First-principles data

transition-state theory on HSE06-D3(BJ)//r2SCAN+rVV10 predicts that H2O adsorbed on a full inhibitor layer of HCOOH (bound by HCOOH + NH2* → CHO2* + NH3; 4.3 per nm²) on amorphous Si3N4, surface groups: 4.3 NH2/nm² + 4.3 NH/nm² (10 Pa gas pressure, 1.16 nm² cell) (remark: r2SCAN+rVV10 missed its lab check on layers' densities and losses; one patch of a glass that a learned potential made; the slab has a lower form) has a log10 of the equilibrium fractional coverage by the intact molecule, ignoring reactions (250 °C) of -7.4.
transition-state theory on optB88-vdW//r2SCAN+rVV10 predicts that TiCl4 adsorbed on a full inhibitor layer of acetylacetone (enol) (bound by Hacac → C5H7O2* + ½ H2; 3.4 per nm²), less one molecule per cell, on clean (100)-oriented TiN surface (10 Pa gas pressure, 1.78 nm² cell) (remark: not checked against measurements; it binds more strongly between the inhibitors; the adsorbed precursor is ionized, so this holds only at about one per cell; with estimated vibrations) has a log10 of the equilibrium fractional coverage by the intact molecule, ignoring reactions (250 °C) of -3.8.
transition-state theory on optB88-vdW//r2SCAN+rVV10 predicts that MoCl5 adsorbed on a full inhibitor layer of pinacolborane (bound by HBpin + H* → BC6H12O2* + H2; 2.8 per nm²) on amorphous SiO2 surface bearing 4.1 OH groups per nm² (10 Pa gas pressure, 1.45 nm² cell) (remark: not checked against measurements; one patch of a glass that a learned potential made; the reference layer relaxed to a lower form; the slab has a lower form; with estimated vibrations) has a log10 of the equilibrium fractional coverage by the intact molecule, ignoring reactions (400 °C) of -7.1.
transition-state theory on rev-vdW-DF2//r2SCAN+rVV10 gives H2O adsorbed on a full inhibitor layer of butylphosphonic acid (bound by BuPO3H2 → PC4H10O3* + ½ H2; 5.9 per nm²) on bare Mo(110) (1.54 nm² cell, gas at 10 Pa) (remark: r2SCAN+rVV10 missed its lab check on layers' densities and losses; includes a rearrangement of the surface) a log10 of the equilibrium fractional coverage by the intact molecule, ignoring reactions (250 °C) of -8.8.
transition-state theory on rev-vdW-DF2//r2SCAN+rVV10 gives bis(ethylcyclopentadienyl)ruthenium adsorbed on a full inhibitor layer of 3-hexyne (bound by hexyne + H* → C6H11*; 2.5 per nm²), less one molecule per cell, on amorphous HfO2 with 6.7 OH per nm² (1.19 nm² cell, gas at 10 Pa) (remark: not checked against measurements; crowded by its periodic images; one patch of a glass that a learned potential made; with estimated vibrations) a log10 of the equilibrium fractional coverage by the intact molecule, ignoring reactions (250 °C) of -6.9.
transition-state theory on HSE06-D3(BJ)//r2SCAN+rVV10 predicts that SiH4 adsorbed on Si(110) at 1 ML H coverage (one H on every top-layer Si) (10 Pa gas pressure, 1.25 nm² cell) (remark: not checked against measurements) has a log10 of the equilibrium fractional coverage by the intact molecule, ignoring reactions (250 °C) of -7.8.
transition-state theory on rev-vdW-DF2//r2SCAN+rVV10 predicts that (1-ethyl-1,4-cyclohexadiene)(ethylbenzene)ruthenium adsorbed on a full inhibitor layer of bis(dimethylamino)dimethylsilane (bound by SiMe2(NMe2)2 → SiC6H17N2* + ½ H2; 1.9 per nm²), less one molecule per cell, on bare Ru(0001) (1.57 nm² cell, gas at 10 Pa) (remark: not checked against measurements; with estimated vibrations) has a log10 of the equilibrium fractional coverage by the intact molecule, ignoring reactions (250 °C) of -0.9.
transition-state theory on r2SCAN+rVV10 predicts that tetrakis(dimethylamido)hafnium adsorbed on a full inhibitor layer of butanethiol (bound by BuSH → C4H9* + S* + ½ H2; 2.7 per nm²), less one molecule per cell, on bare W(110) (1.48 nm² cell, gas at 10 Pa) (remark: not checked against measurements; the inhibitors move aside, over an unknown barrier; with estimated vibrations) has a log10 of the equilibrium fractional coverage by the intact molecule, ignoring reactions (250 °C) of -7.6.
transition-state theory on rev-vdW-DF2//r2SCAN+rVV10 gives (cyclopentadienyl)tris(dimethylamido)hafnium adsorbed on a full inhibitor layer of butanethiol (bound by BuSH → C4H9S* + ½ H2; 6.1 per nm²), less one molecule per cell, on bare Cu(111) surface (10 Pa gas pressure, 1.48 nm² cell) (remark: not checked against measurements; with estimated vibrations) a log10 of the equilibrium fractional coverage by the intact molecule, ignoring reactions (250 °C) of -10.0.
transition-state theory on HSE06-D3(BJ)//r2SCAN+rVV10 predicts that trimethoxy(propyl)silane adsorbed on Cu2O(100) with 5.6 bridging OH/nm² (model of native copper oxide) (10 Pa gas pressure, 1.43 nm² cell) (remark: not checked against measurements) has a log10 of the equilibrium fractional coverage by the intact molecule, ignoring reactions (250 °C) of -4.6.
transition-state theory on optB88-vdW//r2SCAN+rVV10 gives PH3 adsorbed on amorphous Al2O3 surface bearing 7.2 OH groups per nm² (10 Pa gas pressure, 1.11 nm² cell) (remark: not checked against measurements; includes a surface proton's move; one patch of a glass that a learned potential made; the slab has a lower form) a log10 of the equilibrium fractional coverage by the intact molecule, ignoring reactions (250 °C) of -6.4.